compound	space group	system	method	remark	a_iso(⁹¹Zr) [MHz]
monoclinic ZrO2	P21/c	vacancy on the O sublattice (V_{O}), charge -1, spin 1/2, on the O site with 4 Zr at a mean 2.21 Å, about C1 symmetry, nucleus: Zr with 6 O at 2.07 to 2.26 Å, 3.43 Å from the atom with the most spin	HSE06	hardly checked against measurements for such a metal; much of the isotropic part may be the PAW potential's error; the isotropic part is numerically unsure by about 3 MHz; the orbital term is left out, and may be large; the isotropic part lacks core polarization	-17.7